Calculated properties

r²SCAN predicts that Y-substituted wurtzite GaN (4.17% cation-site substitution) (0 GPa, one Ga₄₆Y₂N₄₈ quasirandom supercell, spatially uniform +P to −P switching through P6_3/mmc) (remark: not checked against measurements) has an energy barrier for polarization reversal of 460.6 meV per formula unit and an energy difference between the reversed and initial states at fixed dopant positions of 0.0 meV per formula unit.
r²SCAN predicts that polar Pca2₁ ZrO₂ containing Zn on 6.25% of cation sites together with compensating O-site vacancies on 3.12% of O sites (stress-free boundary conditions, one quasirandom Zr₃₀Zn₂O₆₂ simulation cell, whole-cell polarization switching that swaps polar and spacer layers) (remark: not checked against measurements) has an energy barrier for polarization reversal of 24.9 meV per formula unit, an energy difference between the reversed and initial states at fixed dopant positions of 21.7 meV per formula unit and a ½ΔP on switching, c-axis component of 40.2 μC/cm2.